DFT results

rhombohedral Ag2Te2Se (101) (space group R-3m) by r2SCAN+rVV10 → surface energy per unit area 0.49 J m⁻²
monoclinic MgCd2Te3 (010) (space group Cc) by r2SCAN+rVV10 → surface energy per unit area 0.40 J m⁻²
orthorhombic Sm2Ir2Ga (112) (space group Immm) by DFT-r2SCAN → surface energy per unit area 1.20 J m⁻²
hexagonal HfRe2 (11-21) (space group P6_3/mmc) by DFT-r2SCAN → surface energy per unit area 3.26 J m⁻²
monoclinic Cd2GaBi5 (20-1) (space group Cm) by r2SCAN+rVV10 (remark: perhaps lowered by a distortion) → surface energy per unit area 0.43 J m⁻²
triclinic ZrTi7O16 (001) (space group P1) by DFT-r2SCAN → surface energy per unit area 1.16 J m⁻²
tetragonal Gd2Pd2In (100) (space group P4/mbm) by DFT-r2SCAN → surface energy per unit area 1.27 J m⁻²
cubic NaPd3S4 (110) (space group Pm-3n) by DFT-r2SCAN → surface energy per unit area 0.65 J m⁻²
pyrochlore Y2Ti2O7 (111) (space group Fd-3m) by r2SCAN+U (remark: may be polar) → surface energy per unit area 1.50 J m⁻²
trigonal TiV8W3 (01-11) (space group P3m1) by DFT-r2SCAN → surface energy per unit area 3.09 J m⁻²
tetragonal BeCdGe2P4 (121) (space group I-4) by DFT-r2SCAN → surface energy per unit area 0.84 J m⁻²
TlB15As8P8 (space group C2), (001) surface by DFT-r2SCAN (remark: may be polar) → surface energy per unit area 1.23 J m⁻²
tetragonal HfGeO4 (100) (space group I4_1/amd) by DFT-r2SCAN → surface energy per unit area 1.03 J m⁻²
triclinic RbAg15Ga16Se24S8 (1-10) (space group P1) by DFT-r2SCAN → surface energy per unit area 0.37 J m⁻²
NiGeO3 (space group C2/c), (010) surface by r2SCAN+U+rVV10 → surface energy per unit area 1.30 J m⁻²
triclinic YPSe4 (01-1) (space group P-1) by r2SCAN+rVV10 → surface energy per unit area 0.19 J m⁻²